Ge2N4Si (space group I-42d, no. 122)
functional: HSE06@PBE
computed band gap: 3.9 eV

Bi2Sb2Se3Te3 (space group Pm), +4.5% shear strain between [100] and [010]
functional: PBE0@PBE
remark: doubtful: the step to a band edge, which was taken from another method's bands, may not hold here
computed band gap: 0.6 eV

La2N4NbTa (space group P-6m2, no. 187)
functional: PBE
computed band gap: 0.0 eV

Y3In5N8 (space group Cmm2), -1.2% biaxial strain in the (001) plane
functional: LDA
computed band gap: 1.3 eV